Calculated properties

Calculations on tetragonal CrVNbN$_{3}$ (space group No. 107) with r²SCAN (remark: doubtful) yield a mean atomic volume of 9.7 Å³ per atom. With MACE-MPA-0 (machine-learned potential), we obtain for rhombohedral WMoSi$_{3}$C$_{5}$ (space group No. 160) ((0001) in-plane biaxial strain of -1.5%) a mean atomic volume of 11.2 Å³ per atom. Calculations on monoclinic CdPb$_{4}$Se$_{2}$Te$_{3}$ (space group No. 12) (P = 1.5 GPa) with PBEsol yield a mean atomic volume of 29.2 Å³ per atom. Calculations on tetragonal BiAsOS$_{2}$ (space group No. 129) with MACE-MPA-0+D3(BJ) (machine-learned potential) yield a mean atomic volume of 18.8 Å³ per atom. Calculations on cubic Yb$_{2}$FeH$_{6}$ (space group No. 225) with PET-OMat-S (machine-learned potential) yield a mean atomic volume of 8.6 Å³ per atom. With revTPSS, we obtain for monoclinic ordered GeTe$_{0.5}$S$_{1.5}$ (space group No. 5) (+1% uniaxial deformation along [010]) a mean atomic volume of 25.4 Å³ per atom. With MACE-MPA-0 (machine-learned potential), we obtain for rhombohedral ordered CoGa$_{0.75}$Al$_{0.25}$ (space group No. 166) a mean atomic volume of 11.9 Å³ per atom. With LDA, we obtain for rhombohedral CdZn$_{3}$S$_{3}$Te (space group No. 160) a mean atomic volume of 22.3 Å³ per atom. Calculations on CuCo2Al3 (space group I4/mmm) with HSE06 yield a mean atomic volume of 11.7 Å³ per atom. With PET-MAD-S 1.6 (machine-learned potential), we obtain for cubic Rb$_{2}$SeI$_{6}$ (space group No. 225) a mean atomic volume of 41.8 Å³ per atom. With rev-vdW-DF2, we obtain for monoclinic HfTiZr$_{2}$S$_{8}$ (space group No. 5) a mean atomic volume of 21.4 Å³ per atom. With r²SCAN, we obtain for TiNi4 (space group R-3m) a mean atomic volume of 11.5 Å³ per atom. Calculations on rhombohedral niobium disulfide (space group No. 166) with GFN1-xTB (tight binding) yield a mean atomic volume of 16.1 Å³ per atom. Calculations on CuBiO2 (space group P21/m) with r2SCAN+rVV10 yield a mean atomic volume of 15.7 Å³ per atom. Calculations on tetragonal tantalum arsenide (space group No. 109) with TPSS yield a mean atomic volume of 17.4 Å³ per atom. With HISS, we obtain for monoclinic Ti$_{2}$InTe$_{4}$ (space group No. 10) a mean atomic volume of 31.1 Å³ per atom.